| crystal | space group | system | functional | remark | surface energy γ [J/m2] |
|---|---|---|---|---|---|
| Sc2ZrCoCu2Al3 | Amm2 | (010) surface, 11.3 Å film | DFT-LDA | doubtful: it includes the strain energy of another functional's geometry | 1.7 |
| tetragonal AlCu$_2$Ta | P4/mmm | (110) facet, film thickness 10.1 Å | HSE06 hybrid DFT | doubtful: it includes the strain energy of another functional's geometry | 1.9 |
| orthorhombic CoGeTe | Pbca | (001) facet, film thickness 16.5 Å | r2SCAN+rVV10 | - | 1.0 |
| tetragonal HfInSc$_2$ | P4/mmm | (110) facet, film thickness 9.2 Å | HSE03+SOC | doubtful: it includes the strain energy of another functional's geometry | 1.2 |
| IrSiTe | P21/c | (001) surface, 8.7 Å film | PET-OMAD-S+D3(BJ) (machine-learned potential) | - | 1.7 |
| Sc3Ru2Al | P4/mmm | (101) surface, 12.3 Å film | r2SCAN meta-GGA | - | 2.1 |
| Ca3Mg2Ag | P4/mmm | (110) surface, 5.2 Å film | DFT-LDA | doubtful: it includes the strain energy of another functional's geometry | 0.8 |
| tetragonal Al$_5$Sc$_2$Zr | I4/mmm | (100) facet, film thickness 10.2 Å | DFT (PBEsol) | - | 1.5 |
| monoclinic Ca$_2$GaPd$_2$ | C2/c | (010) facet, film thickness 11.3 Å | MACE-MPA-0 (machine-learned potential) | - | 0.9 |
| tetragonal Pd$_2$Si | P4/nmm | (100) facet, film thickness 3.7 Å | DFT (PBEsol) | - | 1.4 |
| Ta5Ru6Cu | Immm | (001) surface, 19.7 Å film | vdW-DF2 | doubtful: it includes the strain energy of another functional's geometry | 1.8 |
| monoclinic BrCl$_2$LiMg | P2$_1$/m | (010) facet, film thickness 9.4 Å | PET-OMat-S+D3(BJ) (machine-learned potential) | - | 0.4 |
| CsBiN | C2/m | (110) surface, 9.2 Å film | PET-OMat-S (machine-learned potential) | - | 0.2 |
| orthorhombic CaGePt | Imm2 | (100) facet, film thickness 8.6 Å | PET-OMAD-S (machine-learned potential) | - | 1.1 |
| tetragonal Cu$_2$V$_3$ | I4/mmm | (001) facet, film thickness 6.9 Å | GAM | doubtful: it includes the strain energy of another functional's geometry | 2.0 |
| ScNbC2 | P63/mmc | (11-20) surface, 4.8 Å film | r2SCAN meta-GGA | - | 2.9 |